Calculated properties

Task: estimate the RPA@r2SCAN result for Zr3NbN in Pm-3m.
Answer: E$_{f}$ -0.70 eV atom⁻¹

Q: What does PBEsol give for monoclinic Mo$_{2}$Ba$_{4}$SO$_{7}$ in C2/m?
A: The atomic volume is 16.4 Å³ per atom.

Q: What does WC give for Ru2SiGe in Fm-3m (remark: doubtful: it includes the strain energy of another functional's geometry)?
A: The energy difference ΔE with respect to the P$\bar{3}$m1 ordered configuration is 12.69 meV per atom.

Task: estimate the HSE06 result for ZrV2 in P6/mmm.
Answer: E$_{f}$ 0.33 eV atom⁻¹